formula; symmetry; case; method; remark; result
SiON wet-etch step in which F⁻ cleaves the Si-O bond of the model cluster Si(NHSiH3)(OSiH3)(OH)-OSiH3 in water; -; 3 further explicit waters, etchant at 1 mol/L, associative path; ωB97M-V/SMD//B3LYP-D4; this method missed its lab check; "electronic energy of the reactant complex relative to the separated reactants -52.6 kJ/mol; electronic energy of the first transition state relative to the separated reactants (Si-F forms) -45.1 kJ/mol; electronic energy of the intermediate relative to the separated reactants (adduct) -67.8 kJ/mol; electronic energy of the second transition state relative to the separated reactants (Si-O breaks) -13.9 kJ/mol; electronic energy of the product complex relative to the separated reactants -34.1 kJ/mol"
molybdenite (MoS2); P63/mmc; substitutional Bi impurity at the S site; DFT-HSE06; not checked against measurements; "highest stable charge 0.00 e; lowest stable charge -1 e"